| Compound | Symmetry | Theory | Volume per atom [Å³ per atom] |
|---|---|---|---|
| triclinic CuNi2CrO6 | P-1, no. 2 | r2SCAN+U | 10.5 |